Within optB88-vdW//rev-vdW-DF2, the surface reaction Ti(NH)I(ads) + H(ads) → Ti(NH)(ads) + HI(ads) on N/Ti-terminated TiN(100) (remark: the same calculation in rev-vdW-DF2 missed its lab check; no saddle, and the path may rise further; the top lies below the separated reactants or products) is found to have an energy of the proposed path's top above the separately adsorbed reactants of 2.42 eV.

An O atom (bonded to 1 In and 3 Ga; 3.71 Å from the defect) at interstitial H (charge +1; as a hydroxyl; nearest metals Ga at 2.3 Å, In at 2.4 Å, Ga at 2.5 Å, Ga at 2.8 Å and In at 3.0 Å) in amorphous indium gallium zinc oxide with an atomic ratio of In:Ga:Zn = 2:1:1 was studied in r2SCAN meta-GGA (remark: not checked against measurements; a learned potential made the glass; without the cell's charged background, about 0.2 eV higher per unit of positive charge; with the core hole its sign may differ), where its initial-state O 1s binding-energy shift (relative to its element's mean in the defect-free film) equals 0.16 eV and its initial-state O 1s binding-energy shift (relative to the same atom without the defect) equals 0.12 eV.

Within harmonic transition-state theory on r2SCAN+rVV10//rev-vdW-DF2, the reaction ring-C6* → chain-C6* on Si-terminated tetragonal WSi2(112) (chain-C6: a chain of bare carbon atoms, ring-C6: a ring of bare carbon atoms) (remark: the same calculation in rev-vdW-DF2 missed its lab check on barriers) is found to have a log10 of the backward rate constant in s⁻¹ (300 °C) of -13.4.

A W(Ga) center in monoclinic InGaZnO4 (No. 10) (ordered-cation model, N↑ − N↓ equivalent to 0 μB at q = +3 and 1 μB at q = +2) was studied in HSE06 + one-dimensional multiphonon theory (remark: from an extrapolated curve; other routes probably dominate; such values missed their lab check badly, and real capture can be far faster), where its direct multiphonon capture cross-section at 300 K (electron capture at charge +3) equals 5e-16 cm², its direct multiphonon capture cross-section at 150 K (electron capture at charge +3) equals 9.6e-16 cm², its direct multiphonon capture cross-section at 450 K (electron capture at charge +3) equals 3.3e-16 cm², its direct multiphonon capture coefficient at 300 K (electron capture at charge +3) equals 1.2e-08 cm³/s and its activation energy of the capture cross-section near 300 K (electron capture at charge +3) equals -0.02 eV.

monoclinic (P21/c) HfO2 with Si on 12.5% of the cation sites, with the dopants clustered on neighbouring sites (stress-free, Hf28Si4O64 cell) was studied in DFT (PBEsol) (remark: the monoclinic phase is strongly distorted), where its mean static permittivity (at fixed strain) equals 20.5, its lowest principal static permittivity (at fixed strain) equals 16.1, its middle principal static permittivity (at fixed strain) equals 18.8 and its highest principal static permittivity (at fixed strain) equals 26.6.

Within ωB97M(2) with measured sublimation enthalpies and rev-vdW-DF2's formation energy of the solid, the reaction NiCp(NO)(g) + AlH(CH3)2(g) → NiAl(s) + CpH(g) + HCN(g) + CO(g) + 5/2 H2(g) (remark: the same calculation in ωB97M-V missed its lab check) is found to have a reaction enthalpy at 298 K of -0.65 eV.

The Y(Ti)–F(O) center in anatase TiO2 (in the q = 0 charge state) was studied in r2SCAN meta-GGA (remark: such values missed their lab check, which had only other elements), where its initial-state Ti 2p binding-energy shift from the perfect crystal (mean over 2 atoms 2.5 Å from the defect's centre) equals -0.22 eV and its initial-state Ti 2p binding-energy shift from the perfect crystal (one atom 4.1 Å from the defect's centre) equals -0.14 eV.

the aqueous reaction between HF and the [SiH2(BH3)(SiH2OH)]⁻ anion yielding SiH2F(OH) and [SiH3(BH3)]⁻ (in pure water, 1 M undissociated molecules, continuum solvation only) was studied in r2SCAN-D4/SMD//B3LYP-D4 (remark: ωB97M-V favors borates' fluorination far too much, to judge by measurements; the continuum hydrates HF too weakly; continuum solvation is poor at so high a charge), where its Gibbs energy of reaction at 25 °C equals -142.2 kJ/mol.

Interstitial K in ZrSiO4 (I41/amd) was studied in DD-RSH-CAM (remark: a lower state may be missing; the carriers may be the host's own; this method missed its lab check on levels), where its zero phonon line (hole capture at charge 0) equals 6.31 eV, its relaxation energy (hole capture at charge 0) equals 0.82 eV, its mean phonon energy (hole capture at charge 0) equals 92 meV, its lower bound on the Huang Rhys factor (hole capture at charge 0) equals 8.9, its classical barrier to nonradiative capture (hole capture at charge 0) equals 9.24 eV and its emission peak if radiative (hole capture at charge 0) equals 5.49 eV.

the gas-phase ligand exchange InCl3 + AlI3 → InCl2I + AlClI2 was studied in ωB97M-V//ωB97X-D3(BJ) (remark: not checked against measurements), where its reaction enthalpy at 298 K equals -41.2 kJ/mol, its Gibbs energy of reaction at 100 °C and 1 bar equals -48.1 kJ/mol, its Gibbs energy of reaction at 200 °C and 1 bar equals -50.1 kJ/mol, its Gibbs energy of reaction at 300 °C and 1 bar equals -52.1 kJ/mol and its Gibbs energy of reaction at 400 °C and 1 bar equals -54.1 kJ/mol.

Within RPBE//rev-vdW-DF2, adsorbed SiH4 on a NiSi(111) surface terminated by nickel and silicon and already carrying 1.9 acetylacetonate ligands per square nanometer (1.54 nm² cell, acac: acetylacetonate) (remark: the same calculation in rev-vdW-DF2 missed its lab check on clean surfaces) is found to have an adsorption energy (negative if bound) of 0.20 eV.

Within ωB97X-D3(BJ), the gas-phase protolysis Cu(Me-amd) + N2H4 → Cu(NH2NH) + HMe-amd (HMe-amd: N,N'-dimethylacetamidine, Me-amd: N,N'-dimethylacetamidinate) is found to have a reaction entropy at 298 K and 1 bar of 17.8 J/(mol K) and a zero-point contribution to the reaction enthalpy of 0.8 kJ/mol.

Tetrakis(dimethylamido)hafnium adsorbed on a full inhibitor layer of acetic acid (bound by AcOH → C2H3O2* + ½ H2; 6.8 per nm²), less one molecule per cell, on clean Co(0001) surface (surface cell area 1.47 nm²) was studied in optB88-vdW//r2SCAN+rVV10 (remark: not checked against measurements; the inhibitors move aside, over an unknown barrier), where its molecular adsorption energy (negative if bound) equals -0.99 eV.

fluorite-type PtAl2 (DFT-r2SCAN optimised crystal structure) was studied in LAK, where its ballistic conductance per area (across the (001) plane) equals 0.927 ×10¹⁵ S/m², its ballistic conductance per area (across the (110) plane) equals 0.898 ×10¹⁵ S/m² and its ballistic conductance per area (across the (111) plane) equals 0.926 ×10¹⁵ S/m².

the gas-phase ion-pair formation e⁻ + SO(OH)2 → SO(OH)⁺ + OH⁻ + e⁻ (parent molecule: sulfurous acid) was studied in PBE0-D3(BJ)//ωB97X-D3(BJ) (remark: not checked against measurements), where its thermochemical threshold energy at 0 K equals 10.38 eV.

Within PBE0-D3(BJ), the gas-phase reaction [BH2(OtBu)]2 → 2 BH2(OtBu) (remark: not checked against measurements) is found to have a dissociation enthalpy at 298 K of 56.1 kJ/mol and a reaction entropy at 298 K and 1 bar of 208 J/(mol K).